Crystal; Theory; Remark; Surface reaction energy ΔE, each adsorbate in its own cell [eV]
reaction AlCpI* → Al(Cp)* + I* on Al/Cu-terminated η2-CuAl(001) (axes b < c < a); rev-vdW-DF2; "this method puts whole depositions too far uphill; an adsorbate has partly split"; 0.03